DFT results

According to HSEsol, GdPt in No. 62 has a spin moment at the Gd site of 7.05 Bohr magnetons.